Simulation summary

Formula; Case; Theory; Remark; Shortest adsorbate-to-substrate Ir–Si bond distance [angstrom]; Shortest adsorbate-to-substrate Cl–Si bond distance [angstrom]; Longest iridium-chlorine bond length in the adsorbate [angstrom]
IrCl3 adsorbed on Si-terminated IrSi(011) (axes b < a < c) precovered with 7.6 Si per nm²; simulation cell of 1.57 nm² in the surface plane; rev-vdW-DF2; "an adsorbed state may be short-lived; it may split as it lands"; 2.25; 2.33; 2.39